Calculated properties

## BaSn2O3 (space group #5)
r2SCAN results
electron effective mass: 0.98 electron masses

## Sr6CuAu (space group #163)
r2SCAN results
mean Bader charge (Sr): 0.87 e
mean Bader charge (Cu): -2.55 e
mean Bader charge (Au): -2.66 e

## ZnCrP2O7 (space group P-1)
r2SCAN+U results
gap slope with pressure: -14.4 meV/GPa
calculated gap slope with log volume: 1.60 eV
calculated least direct gap slope with log volume: 1.95 eV
log moment slope with log volume: 0.05
hydrostatic bulk modulus: 111 GPa

## SrCuScSe3 (space group #63)
r2SCAN results
energy above hull: 0.0 meV/atom
cohesive energy: 4.58 eV/atom
density: 5.27 g/cm³

## C7H12O2 (space group #4)
r2SCAN+rVV10 results
gap slope with pressure: -84.1 meV/GPa
calculated gap slope with log volume: 0.96 eV
calculated least direct gap slope with log volume: 1.00 eV
hydrostatic bulk modulus: 11.4 GPa

## ordered Mg0.5Zn1.5Au (space group #71)
r2SCAN results
absorption of a small sphere in water (400 to 700 nm): 13 μm²/μm³
absorption of a small sphere in water (700 to 1350 nm): 2.9 μm²/μm³

## La2NiPt3Sn4 (space group #115)
r2SCAN results
resistivity times mean free path along worst axis: 32.3 ×10⁻¹⁶ Ω m²

## MgTaRhIr (space group #216)
r2SCAN results
volume: 15.4 Å³ per atom

## Sr3Zn4 (space group Cmcm)
r2SCAN results
wavelength (dip in reflectance): 510 nm
reflectance (dip in reflectance): 56 %

## La3Ir2Cu2Si4 (space group #71)
r2SCAN results
absorption of a small sphere in water (400 to 700 nm): 16 μm²/μm³
absorption of a small sphere in water (700 to 1350 nm): 6.1 μm²/μm³

## C22H40N4 (space group #2)
HSE06 results
calculated least direct gap: 2.74 eV
calculated band gap with spin-orbit coupling: 2.72 eV

## ScMg3Pd4 (space group #123)
r2SCAN results
shear modulus: 35.1 GPa
Young's modulus: 94.9 GPa
Poisson ratio: 0.35
density: 6.93 g/cm³
hydrostatic bulk modulus: 107 GPa
universal anisotropy index: 2.3

## CuZn3InS5 (space group #1)
r2SCAN results
distance to the next valence band: 0.01 eV

## NbMoFe4 (space group #216)
r2SCAN results
field gradient Vzz (Nb): 0.00 ×10²¹ V/m²
field gradient Vzz (Mo): 0.00 ×10²¹ V/m²
field gradient Vzz (Fe): -3.77 ×10²¹ V/m²
field gradient's asymmetry (Fe): 0.00

## C24H35I2NO5 (space group #1)
r2SCAN+rVV10 results
nearest neighbours (H–I): 2.53 Å

## Sr2Rh4ZnSb3 (space group P-4m2)
r2SCAN results
unscreened plasma energy of free electrons: 3.56 eV
least unscreened plasma energy over polarisations: 3.21 eV
lowest plasmon: 13.40 eV
plasmonic quality −ε1/ε2 at 633 nm: 0.06
sunlight absorbed by an opaque piece: 43 %
daylight through a 10 nm film: 33 %